Computed values

HSE06 (partly with r2SCAN force constants) + T-matrix and Boltzmann transport gives Sc substituting for C in 3C-SiC in F$\bar{4}$3m (charge state +1, off-site Sc (interstitial–vacancy-like), free-carrier scattering neglected, defect concentration 1×10²⁰ cm⁻³) (remark: the same calculation in r2SCAN missed its lab check on dopants that give free carriers; the defect's scattering is probably a little low; from a small supercell, whose images affect the defect strongly) a ⟨τ$_{ph}$-def⁻¹⟩ at 2 THz of 0.56 ns⁻¹, a ⟨τ$_{ph}$-def⁻¹⟩ at 3 THz of 3.5 ns⁻¹, a ⟨τ$_{ph}$-def⁻¹⟩ at 4 THz of 16 ns⁻¹, a ⟨τ$_{ph}$-def⁻¹⟩ at 6 THz of 270 ns⁻¹, a ⟨τ$_{ph}$-def⁻¹⟩ at 8 THz of 260 ns⁻¹ and a ⟨τ$_{ph}$-def⁻¹⟩ at 12 THz of 210 ns⁻¹.